First-principles data

PET-MAD (a learned potential) run on a (10-15) grain boundary in Ru with S in hole 2 finished: average segregation energy per defect = -1.37 eV, grain boundary energy = 1.01 J/m^2, excess free volume = 0.436 Å
PET-MAD (a learned potential) run on oxygen on a monolayer of Be on Pd(111) at -1% strain finished: adsorption energy E_ads of O at 1/4 monolayer = -6.80 eV, ΔE_ads(O, 1/4 → 1/2 ML) = -6.26 eV, O adsorption energy (θ = 1/2 → 1 ML) = -6.16 eV, O–surface stretching frequency at 1/4 ML = 547 cm⁻¹
BEEF-vdW (VASP) run on O* on strained Cu(111) (ε = +3%) finished: adsorption energy E_ads of O at 1/4 monolayer = -1.49 eV, ΔE_ads(O, 1/4 → 1/2 ML) = -0.32 eV, O adsorption energy (θ = 1/2 → 1 ML) = 0.965 eV, work function at 1/4 ML relative to the clean surface = 1.11 eV, O–surface stretching frequency at 1/4 ML = 414 cm⁻¹
BEEF-vdW (VASP) run on O₂ interacting with the +10%-strained Be(0001) slab carrying 1/2 ML of chemisorbed oxygen finished: dissociation barrier of O₂ = 0.00 eV, ΔE for dissociative adsorption of O₂ = -10.7 eV, initial work function before O₂ adsorbs = 3.72 eV